rearranged form of amorphous HfO2 with F, then modified (O replaced by 2 F: 1.7 per nm²), recoil ejection of HfF from the surface, simulated at 0 K in a 1.19 nm² cell, one trajectory: HfF (1 Hf-O and 6 Hf-F bonds to the surface, Hf 1.76 Å below the highest atom) kicked as a whole along the outward normal with 16.27 eV; r2SCAN molecular dynamics (remark: may be off, as the trajectory didn't conserve energy well; a learned potential made the glass); potential energy change at 14.39 fs: 1.33 eV; potential energy change at 28.76 fs: 3.32 eV; potential energy change at 43.95 fs: 5.55 eV; potential energy change at 63.66 fs: 6.78 eV; potential energy change at 88.55 fs: 6.90 eV; potential energy change at 115.1 fs: 8.64 eV
(100) surface of silicon, initially bare with p(2×2) buckled dimers, after addition of 13.5 fluorine atoms per square nanometer, one impact of a neutral 50 eV Ar atom, incident along the normal, aimed at a point 0.1 Å from the middle of the widest gap between the top atoms, trajectory axis 1.44 Å from F sitting 0.5 Å below the top and 0.89 Å from Si sitting 3.5 Å below the top, slab temperature 0 K, depth below the host's uppermost atom (above it counts as negative); r2SCAN molecular dynamics (remark: one trajectory, not a mean); potential energy change at 26.8 fs: 4.71 eV; potential energy change at 31.4 fs: 7.90 eV; potential energy change at 39 fs: 24.05 eV; potential energy change at 95.3 fs: 23.95 eV; potential energy change at 221.3 fs: 18.71 eV; potential energy change at 347.3 fs: 16.38 eV